Within rev-vdW-DF2//r2SCAN+rVV10, MeOH adsorbed on α-cristobalite SiO2(101) with 4.9 OCH3 per nm² (molecular adsorption, coverage 0.61 nm⁻²) (remark: not checked against measurements; distant slab atoms move, so it may depend on the cell's size) is found to have an adsorption energy (negative if bound) of -0.40 eV.

Within RPBE-D3//r2SCAN+rVV10, Si(OEt)4 adsorbed on GaN(0001), with OH on three in four of the top Ga atoms and H2O on the rest (molecular adsorption, coverage 0.95 nm⁻²) (remark: not checked against measurements; the slab has an unscreened polarization field; the surface is metastable, as it has a lower form) is found to have an adsorption energy (negative if bound) of -0.90 eV.

Within r2SCAN+rVV10//rev-vdW-DF2, Si$_2$Cl$_6$ adsorbed on Si-terminated Mo$_3$Si(110) precovered with 5.2 I per nm² (supercell area of 1.35 nm²) (remark: the same calculation in rev-vdW-DF2 missed its lab check on clean surfaces) is found to have an adsorption energy (negative if bound) of -0.66 eV.

N$_2$O on Cp-precovered Rh(111) (1.9 Cp/nm²) (supercell area of 1.57 nm²) was studied in RPBE//rev-vdW-DF2 (remark: the same calculation in rev-vdW-DF2 missed its lab check on clean surfaces), where its adsorption energy (negative if bound) equals 0.12 eV.

Within optB88-vdW//rev-vdW-DF2, atomic iodine on the silicon-terminated (112) face of tetragonal WSi$_2$ precovered with tungsten at 18.5 atoms/nm² (supercell area of 1.24 nm²) (remark: the same calculation in rev-vdW-DF2 missed its lab check on clean surfaces; the layer is metastable) is found to have an adsorption energy (negative if bound) of -4.35 eV and a change in adsorption energy from the clean surface (positive if weaker) of -1.59 eV.

Zr(NEtMe)4 adsorbed on bare rutile TiO2(110) (coverage 0.65 per nm², intact) was studied in ωB97M-V//r2SCAN+rVV10 (remark: not checked against measurements; partly dissociated, with a bond stretched by over 18%; depends on the slab's thickness; at best metastable, as a reacted form is lower in r2SCAN+rVV10; a bond of the surface opens), where its adsorption energy (negative if bound) equals -2.00 eV.

MoOCl$_3$ on the (110) surface of molybdenum precovered with 3.6 C$_2$H$_5$ species per nm² (supercell area of 1.12 nm²) was studied in rev-vdW-DF2 (remark: this method missed its lab check on clean surfaces; it may split as it lands), where its adsorption energy (negative if bound) equals -4.39 eV.

Within RPBE-D3//r2SCAN+rVV10, Ta(NtBu)(NEt2)3 adsorbed on Si0.5Ge0.5(100)-(2×1), with one Cl on each dimer atom (molecular adsorption, coverage 0.41 nm⁻²) (remark: not checked against measurements; the gap nearly closes, so it's sensitive to the cell and method; one random arrangement of the alloy) is found to have an adsorption energy (negative if bound) of -0.66 eV.